DFT results

| formula | symmetry | system | theory | avg. in-plane stress (+ = tension) [GPa] |
|---|---|---|---|---|
| GaIn4Sb5 | Cm | (001) plane strained biaxially by +1.2% | PBE | 0.755 |
| SnSi2CGe2 | I-4m2 | +1.6% biaxial strain parallel to (001), zero out-of-plane strain | PBEsol | 2.566 |
| InSn | P63/mmc | -1% biaxial strain in the (11-20) plane | PBE+D3(BJ) | -0.363 |
| AlInO3 | Cm | -3% biaxial strain parallel to (001), zero out-of-plane strain | PBEsol | -7.587 |